r2SCAN run on Nb2CN in #6, (100) in-plane biaxial strain of -1% (remark: doubtful: the k-mesh, or the interpolation on it, may be too coarse) finished: shortest distance from Nb to its first shell of neighbours = 2.109 Å